{"compound": "GaAs", "space_group": "F-43m", "system": "ordered alloy with Si on 1 of 8 Ga sites, neutral Ga7SiAs8 cell of symmetry F-43m", "method": "RPBE", "average cell edge a reduced to the host unit cell [angstrom]": 5.821}
{"compound": "GaN (gallium mononitride)", "space_group": "P6_3mc", "system": "ordered alloy with aluminum at a site fraction x = 1/2 on the gallium sublattice, wurtzite phase, neutral GaAlN2 cell with P3m1 symmetry, Al ordered in complete (0001) layers", "method": "RPBE", "average cell edge a reduced to the host unit cell [angstrom]": 3.193, "average lattice constant ⟨c⟩ in terms of the host cell [angstrom]": 5.178}
{"compound": "AlN (aluminium nitride)", "space_group": "P6_3mc", "system": "ordered alloy with scandium at a site fraction x = 1/6 on the aluminum sublattice, wurtzite, charge-neutral Al5ScN6 supercell, space group P31m", "method": "RPBE", "average cell edge a reduced to the host unit cell [angstrom]": 3.222, "average lattice constant ⟨c⟩ in terms of the host cell [angstrom]": 5.073}
{"compound": "Ge (germanium)", "space_group": "Fd-3m", "system": "ordered alloy with silicon at a site fraction x = 1/2 on the germanium sublattice, F-43m GeSi simulation cell, zero net charge", "method": "r2SCAN", "average cell edge a reduced to the host unit cell [angstrom]": 5.546, "misfit volume per Si solute atom with respect to the pure host [Å³]": -3.2}